MACE-MPA-0 (machine-learned potential) gives Nb$_7$Pt (space group I4/mmm, No. 139) a compression modulus of 216 GPa.